DFT results

Q: What does DFT-HSE06 give for Hf2C (P-3m1)?
A: The atomic volume is 16.6 A^3/atom.